{"compound": "PbSnSTe", "space_group": "P2_1/m, #11", "system": "(010) face, 10.8 Å thick film", "method": "hybrid DFT (HSE06)", "calculated smallest direct gap [eV]": 1.162}
{"compound": "Rb2ZnAsH", "space_group": "P21/m", "method": "hybrid DFT (HSE06)", "calculated smallest direct gap [eV]": 2.317}
{"compound": "Sc6Ag5Cu", "space_group": "Immm", "system": "neutral O interstitial, 24-atom cell, from the pure elements", "method": "DFT (r2SCAN)", "formation energy [eV]": -4.78}
{"compound": "HfTi2SiO8", "space_group": "Cmm2, #35", "system": "neutral Hf antisite on the Ti site (Hf_Ti) (site 1 of 2), 48-atom supercell, elemental reference states", "method": "hybrid DFT (HSE06)", "formation energy [eV]": -0.94}
{"compound": "MoZnInF6", "space_group": "P312, #149", "system": "(11-20) face, 11.0 Å thick film", "method": "hybrid DFT (HSE06)", "net magnetic moment [μB/atom]": 0.33}
{"compound": "LiSrZnF6", "space_group": "P312, #149", "system": "(11-20) face, 10.3 Å thick film", "method": "HSE12s", "calculated band gap [eV]": 0.00}
{"compound": "Ca4Bi6O13", "space_group": "Amm2", "system": "neutral Li interstitial, 46-atom cell", "method": "DFT (r2SCAN)", "largest shift of a host atom [Å]": 0.409}
{"compound": "VNiGe", "space_group": "P2_1/m, #11", "system": "(100) face, 10.9 Å thick film", "method": "DFT (r2SCAN)", "density of states within about 0.2 eV of the Fermi level [states/eV per atom]": 0.717}
{"compound": "Zr2Ti2VN5", "space_group": "R3m, #160", "method": "DFT-PBEsol", "density of states within about 0.4 eV of the Fermi level [states/eV per atom]": 0.477}
{"compound": "ScNi2Ga", "space_group": "Fm-3m, #225", "system": "Ti-for-Sc substitution (Ti_Sc), 1 out of 8", "method": "r2SCAN+rVV10", "density of states within about 0.4 eV of the Fermi level [states/eV per atom]": 0.630}
{"compound": "CaNbO3", "space_group": "R3c, #161", "system": "(11-20) face, 8.3 Å thick film", "method": "BEEF-vdW", "remark": "doubtful: it includes the strain energy of another functional's geometry", "surface energy [J/m2]": 1.16}
{"compound": "Na3HgF6", "space_group": "R3, #146", "system": "Au-for-Hg substitution (Au_Hg), 1 out of 4", "method": "vdW-DF3-opt1", "remark": "doubtful: it includes the strain energy of another functional's geometry", "substitution energy [eV]": -0.07}
{"compound": "ZrIr2", "space_group": "I4_1/amd, #141", "system": "(001) face, 18.5 Å thick film", "method": "DFT-PBEsol", "surface energy [J/m2]": 2.67}
{"compound": "Ta3Nb2Se4", "space_group": "Cm, #8", "method": "DFT (r2SCAN)", "calculated band gap [eV]": 0.00}
{"compound": "ordered In0.5Al0.5Sb", "space_group": "R3m, #160", "system": "neutral missing Sb atom (v_Sb) (next to 1 Al and 3 In), 32-atom supercell, elemental reference states", "method": "DFT (LDA)", "remark": "doubtful: it includes the strain energy of another functional's geometry", "formation energy [eV]": 2.62}
{"compound": "Rb3KCu2P2", "space_group": "Pm, #6", "system": "neutral missing Rb atom (v_Rb) (site 2 of 3), periodic cell with 32 atoms", "method": "r2SCAN+rVV10", "calculated widest gap near the Fermi level [eV]": 1.253, "calculated gap between filled and empty levels [eV]": 0.000}